Computed values

Crystal	Space group	Theory	Remark	Heat of formation [eV per atom]
ZrTiB4	Immm	DFT-HSE06	doubtful: it includes the strain energy of another functional's geometry	-1.09
W3NbC4	Amm2	BEEF-vdW	-	-0.17
InAl7As5Bi3	R3m	DFT (LDA)	doubtful: it includes the strain energy of another functional's geometry	-0.22
Ti2MoSb	P4/mmm	MS-PBEl	doubtful: it includes the strain energy of another functional's geometry	-0.38
MgHfPtZn	F-43m	DFT-r2SCAN	-	-0.68
Zn2GaAl2	P-3m1	SevenNet-l3i5 (machine-learned potential)	-	0.09
NaRhTe2	P-3m1	RPA@r²SCAN	-	-0.69
InAlPAs	P3m1	DFT-r2SCAN	-	-0.50
V3MoSe2Te6	P3m1	rVV10	-	-0.30
TaNb3Mo4	Pmmm	DFT-PBEsol	-	-0.15
BePb3S4	I-42m	DFT-PBEsol	-	-0.41
Mg2Si2P2SbAs	P1	DFT-PBEsol	-	-0.27
Nb3Mo5	P4mm	DFT-HSE06	doubtful: it includes the strain energy of another functional's geometry	-0.10
YHfPt4Zn2	P-6m2	DFT (LDA)	-	-0.93
K2NaIrH6	Fm-3m	DFT-PBEsol	-	-0.40
BaIr2BP	I4mm	DFT-r2SCAN	-	-0.81
LaCu2In3	P6/mmm	DFT-HSE06	-	-0.35
Pd3TeS2Se3	P3m1	r²SCAN+rVV10	doubtful: it includes the strain energy of another functional's geometry	-0.30
CsLi2ScBr6	R-3	DFT-PBEsol	-	-1.84
Be5Ti	P6/mmm	DFT-HSE06	-	-0.21
ZrAl2Ga	I4/mmm	DFT-r2SCAN	-	-0.53
BaCaAu2Zn2	P-3m1	DFT-r2SCAN	-	-0.62
HfAgNiCu	Pmmm	DFT-PBEsol	-	-0.03
NiIn2	Fm-3m	RPA@r²SCAN	-	-0.17
Pt5Sn2	P4/mmm	MACE-MPA-0 (machine-learned potential)	-	-0.35
CrIr2	Fmmm	DFT-HSE06	-	0.24
NbCo4Al5	P4/mmm	BEEF-vdW	-	-0.55
TiPt6Si4	P-6m2	DFT-HSE06	-	-0.84
HgSn3Te3Se	Amm2	LAK	doubtful: it includes the strain energy of another functional's geometry	-0.11
Y4Sc	I4/m	optPBE-vdW	-	0.05
Bi2SSe2	R-3m	DFT-r2SCAN	doubtful: it includes the strain energy of another functional's geometry	-0.43
Cd4Mg2Se3STe2	C2	SevenNet-l3i5 (machine-learned potential)	-	-0.75